{"formula": "ordered CaCd₁.₅Zn₀.₅O₃", "sg": "No. 5", "xc": "r2SCAN meta-GGA", "formation energy [eV per atom]": -1.77}